According to G₀W₀@r2SCAN, trigonal GaInTeO6 (P321, trigonal) has a theoretical direct–fundamental quasiparticle gap difference (G₀W₀, electron–hole interaction neglected) of 0.00 eV.